First-principles data

single Ir atom adsorbed on Cu(110) at a biaxial strain of −3% by RPBE (remark: the same calculation in r2SCAN+rVV10 missed its lab check on metal adatoms; the adatom is metastable, as it's lower once it enters or rearranges the surface; the adatom is partly embedded, or the surface buckles under it) => adatom adsorption energy, E_ads = E(slab+atom) − E(slab) − E(atom) -5.007 eV
isolated Mo adatom on Ru(0001) whose top layer contains Sb at a fraction of 1/4 by PBEsol (remark: the same calculation in r2SCAN+rVV10 missed its lab check on metal adatoms; the added element's arrangement is assumed) => adatom adsorption energy, E_ads = E(slab+atom) − E(slab) − E(atom) -5.287 eV